crystal	space group	system	method	remark	frequency below which phonons carry 50% of the heat [THz]	phonon mean free path at 50% cumulative thermal conductivity [nm]
wurtzite GaN	P63mc	Bi on Ga's site, charge +2, no free-carrier scattering, 1e20 defects/cm³, 300 K, relaxation-time approximation	HSE06 (partly with r²SCAN force constants) + T-matrix and Boltzmann transport	the same calculation in r2SCAN missed its lab check on dopants that give free carriers; the defect's scattering is probably a little low; from a small supercell, whose images affect the defect strongly	1.9	530
3C-SiC	-	interstitial platinum (Pt_i), q = +2, defect density 1×10²⁰ cm⁻³, RTA at 300 K, without phonon-carrier scattering	PBEsol (partly with r²SCAN force constants) + T-matrix and Boltzmann transport	the same calculation in r2SCAN missed its lab check on dopants that give free carriers; the defect's scattering is probably a little low; may not be converged in the phonon mesh; from a small supercell, whose images affect the defect strongly	5.3	82